Calculated properties

* amorphous HfO2 with 6.7 OH per nm², dimethylbis(methylcyclopentadienyl)hafnium adsorbed on a full inhibitor layer of acetic acid (bound by AcOH + OH* → C2H3O2* + H2O; 6.7 per nm²), 1.19 nm² cell: r²SCAN+rVV10 (remark: one patch of a glass that a learned potential made) shortest distance from the molecule's H to an inhibitor's C 2.64 Å, height of the precursor's Hf above the undisturbed layer's top heavy atom 2.0 Å, net Bader charge of the adsorbed molecule 0.02 e
* amorphous SiO2 with 4.1 OH per nm², bis(ethylbenzene)molybdenum adsorbed on a full inhibitor layer of acetic acid (bound by AcOH + OH* → C2H3O2* + H2O; 3.4 per nm²), 1.45 nm² cell: r²SCAN+rVV10 (remark: one patch of a glass that a learned potential made; the slab has a lower form) shortest distance from the molecule's H to an inhibitor's C 2.63 Å, height of the precursor's Mo above the undisturbed layer's top heavy atom 0.3 Å, net Bader charge of the adsorbed molecule 0.04 e